{"formula": "rock-salt indium mononitride", "sg": "Fm-3m", "xc": "PW91", "calculated band gap [eV]": 0.0, "experiment": "InN (phase not stated): band gap 0.7 eV (typical value)"}
{"formula": "Ti3VO8", "sg": "P1", "xc": "PW91", "largest spin moment on one atom [μB]": 0.859}
{"formula": "Cd2Hg2SeTe3", "sg": "R3m", "case": "neutral V_Cd center (next to 4 Te), 32-site supercell, all Δμ = 0 relative to the elemental phases", "xc": "MACE-MPA-0 (machine-learned potential)", "formation energy [eV]": 1.5}
{"formula": "TiGaAl", "sg": "I41md", "case": "neutral V_Ti center (next to 6 Al, 4 Ga and 2 Ti), simulation box of 24 atoms", "xc": "optB88-vdW", "remark": "doubtful: the average over energy may be far from the value at the Fermi level itself, and can even change the other way", "density of states within about 0.4 eV of the Fermi level [states/eV per atom]": 0.430}
{"formula": "Al2NP", "sg": "P3m1", "xc": "SevenNet-0 (machine-learned potential)", "remark": "without LO-TO splitting", "highest zone-center phonon [cm⁻¹]": 601}
{"formula": "C54-titanium disilicide", "xc": "optB86b-vdW", "density of states within about 0.2 eV of the Fermi level [states/eV per atom]": 0.358}
{"formula": "Y2BiSb3O8Br2", "sg": "I4mm", "xc": "r2SCAN", "volume [Å³ per atom]": 17}
{"formula": "Tl2TiF6", "sg": "P-3m1", "case": "(11-20) surface plane, 5.9 Å slab", "xc": "PBEsol", "electron affinity [eV]": 3.6}
{"formula": "PtSiS", "sg": "P213", "case": "(001) surface, 11.7 Å film", "xc": "PBE", "surface energy [J/m²]": 1.1}
{"formula": "Au3Ag3In2", "sg": "P2", "case": "neutral V_In center, simulation box of 32 atoms", "xc": "r2SCAN", "remark": "doubtful", "density of states within about 0.4 eV of the Fermi level [states/eV per atom]": 0.262}
{"formula": "TiMo", "sg": "Cmmm", "case": "(100) surface, 7.9 Å film", "xc": "PBE", "work function [eV]": 3.6}
{"formula": "NiCu", "sg": "C2/m", "case": "(001) surface plane, 12.6 Å slab", "xc": "r²SCAN+rVV10", "work function [eV]": 4.7}